Computed values

r²SCAN with HSE06 band edges predicts that the point defect Mo$_{\mathrm{Sr}}$ in Sr$_{3}$MoO$_{6}$ in P2$_{1}$/c (2a (0, 0, 0)) (remark: further charges may be stable) has a number of unpaired electrons in the +5 charge state of 1, a number of unpaired electrons in the +4 charge state of 0.00 and a number of unpaired electrons in the +3 charge state of 1.

r²SCAN+rVV10 with HSE06 band edges predicts that the point defect V$_{\mathrm{S}}$ in orthorhombic SiS$_{2}$ (remark: further charges may be stable) has a number of unpaired electrons in the 0 charge state of 0.00 and a number of unpaired electrons in the -1 charge state of 1.

r²SCAN with HSE06 band edges predicts that the point defect N$_{\mathrm{Zn}}$ in ZnCN$_{2}$ in I$\bar{4}$2d has a number of unpaired electrons in the +1 charge state of 0.00, a number of unpaired electrons in the 0 charge state of 1 and a number of unpaired electrons in the -1 charge state of 0.00.

r²SCAN with HSE06 band edges predicts that the point defect V$_{\mathrm{O}}$ in ZrW$_{2}$O$_{8}$ in P2$_{1}$3 (4a (0.48, 0.48, 0.48)) (remark: further charges may be stable) has a number of unpaired electrons in the +2 charge state of 0.00, a number of unpaired electrons in the +1 charge state of 1 and a number of unpaired electrons in the 0 charge state of 2.